Computed values

| crystal | symmetry | system | functional | remark | result |
|---|---|---|---|---|---|
| amorphous phase of Y₂O₃ | - | reaction Y-O + NH3 → Y-NH2 + H-O of one molecule with one Y-O bond, single 2.12 Å bond chosen for low E_TS, 5 O around the attacked Y and 4 Y around the leaving O, whose other bonds make 96°, 98° and 160° with this one | PBE0-D3(BJ) on r2SCAN+rVV10 geometries | a learned potential made the glass; the attacked bond doesn't fully break | theoretical Γ-point band gap of the cell at the transition state 5.99 eV; theoretical Γ-point band gap of the product supercell 6.04 eV |
| A-La₂O₃ | - | N substitutional on O adjacent to a N substitutional on O (N_O–N_O), charge -1, spin 1/2, on the O site with 6 La at a mean 2.73 Å and the O site with 4 La at a mean 2.39 Å, about Cs symmetry, nucleus: N with 6 La at 2.73 to 2.79 Å, 1 O at 3.07 Å and 1 N at 3.12 Å, part of the defect and with the most spin | DFT-HSE06 | this charge is never the stable one | PAW-sphere p spin population of the atom 0.512 electrons |
| amorphous Ga-Zn oxide (Ga:Zn = 5:1) | - | Ga atom (bonded to 5 O; 3.69 Å from the defect) at an O vacancy (charge +2; the missing O was bonded to 3 Ga; nearest metals Ga at 1.9 Å, Ga at 2.2 Å, Ga at 2.3 Å, Ga at 3.0 Å and Ga at 3.5 Å) | DFT-r2SCAN | such values missed their lab check; a learned potential made the glass | C_Q (e²qQ/h) of ⁷¹Ga -17.0 MHz; quadrupolar asymmetry parameter η_Q 0.52 |
| a-InGaZnO (In:Ga:Zn = 1:3:6) | - | Ga atom (bonded to 5 O; 3.43 Å from the defect) at interstitial H (charge +1; as a hydroxyl; nearest metals Zn at 2.4 Å, Zn at 2.4 Å, Zn at 2.5 Å, In at 2.8 Å and Ga at 2.8 Å) | LAK on r2SCAN geometries | such values missed their lab check; a learned potential made the glass; includes a lasting rearrangement of the glass | C_Q (e²qQ/h) of ⁷¹Ga 8.4 MHz |
| bare Pd(111) surface | - | recoil ejection of Pd from the surface, 5.729 eV of kinetic energy imparted along the outward normal to the outermost Pd, bound to the surface by 9 Pd–Pd bonds, 0.79 nm² supercell at 0 K, one MD run | r2SCAN molecular dynamics | - | outward z-displacement of Pd at time 16.53 fs 0.53 Å; outward z-displacement of Pd at time 34.39 fs 1.06 Å; outward z-displacement of Pd at time 50.47 fs 1.51 Å; outward z-displacement of Pd at time 72.13 fs 2.04 Å; outward z-displacement of Pd at time 97.93 fs 2.57 Å; outward z-displacement of Pd at time 124.03 fs 3.01 Å |
| HfZrO4 | Pc | Al on Hf's site next to C on O's site, polar orthorhombic phase, Hf and Zr in alternate (001) planes, charge 0, spin 1/2, on the O site with 2 Hf and 1 Zr at a mean 2.11 Å, about C1 symmetry, nucleus: Zr with 7 O at 2.03 to 2.78 Å and 1 C at 2.31 Å, 2.31 Å from the atom with the most spin | DD-PBE0 on HSE06 geometries | the isotropic part is numerically unsure by about 3 MHz; the isotropic part lacks core polarization | isotropic hyperfine parameter a for zirconium-91 13.0 MHz |
| bare AlN(10-10) | - | ordered monolayer of the carboxylic acid C8H8O2 (R-COOH → RCOO* + H*, R = benzyl, H* on a surface anion), 4.32 molecules per nm², 2 per cell | rev-vdW-DF2 | this kind of calculation missed its lab check | SAM thickness (uncoated surface's top atom to molecules' top atom, H atoms excluded) 7.5 Å |
| a-InGaZnO (In:Ga:Zn = 2:3:1) | - | O atom (bonded to 1 In, 2 Ga and 1 Zn at 1.84 to 2.29 Å), no defects, quench #8 | r2SCAN with semicore states | such values missed their lab check; a learned potential made the glass | ¹⁷O quadrupole coupling constant (C_Q) 3.34 MHz |